Computed values

## rutile tin(IV) oxide [P4₂/mnm, tetragonal], Ta_Sn defect, net charge +1 e
r2SCAN meta-GGA results
radial distance R of the 4 nearest O atoms from Ta: 2.00 Å
longitudinal force constant Φ_L(Ta–O) for the 4 O atoms nearest to Ta: 7.6 eV/Å²
Ta–O distance (5th to 6th nearest O atoms): 2.01 Å
bond-stretching force constant k between Ta and its 5th through 6th closest O atoms: 6.3 eV/Å²

## α-aluminum(III) oxide, Ta_Al defect, net charge +2 e
HSE06 hybrid DFT results
radial distance R of the 3 nearest O atoms from Ta: 1.90 Å
longitudinal force constant Φ_L(Ta–O) for the 3 O atoms nearest to Ta: 19.0 eV/Å²
Ta–O distance (4th to 6th nearest O atoms): 2.03 Å
bond-stretching force constant k between Ta and its 4th through 6th closest O atoms: 7.4 eV/Å²

## IGZO [R3m, rhombohedral], Ta_Zn defect, ordered approximant, net defect charge +3 e
HSE06 hybrid DFT results
remark: its small supercell probably lowers the symmetry
radial distance R of the 3 nearest O atoms from Ta: 1.87 Å
longitudinal force constant Φ_L(Ta–O) for the 3 O atoms nearest to Ta: 24.2 eV/Å²
interatomic distance r(Ta–O) to the 4th closest O atom: 1.89 Å
spring constant along the line from tantalum to the 4th closest oxygen atom: 20.1 eV/Å²
interatomic distance r(Ta–O) to the 5th closest O atom: 2.30 Å
spring constant along the line from tantalum to the 5th closest oxygen atom: -0.3 eV/Å²

## β-Ga2O3 [C2/m], Ta on Ga's site, octahedral Ga site, charge +2
HSE06 hybrid DFT results
Ta–O distance (5th to 6th nearest O atoms): 2.07 Å
bond-stretching force constant k between Ta and its 5th through 6th closest O atoms: 4.1 eV/Å²